Computed values

ordered PdSe₀.₅S₁.₅ (space group Pc), biaxially strained by +1.6% in the (001) plane by TPSS → N(E) within ~0.4 eV of EF 0.158 states/eV per atom
CoFeB₂ (space group Pmc2₁) by PBE → N(E) within ~0.4 eV of EF 0.656 states/eV per atom, spin polarization near the Fermi level -45.37 %, largest atomic spin magnetic moment 1.086 μ_B, energy relative to the P21/m ordering -4.990 meV/atom